DFT results

| formula | symmetry | method | formation energy [eV per atom] |
|---|---|---|---|
| Ba3Er2F2O5 | #139 | DFT-r2SCAN | -3.64 |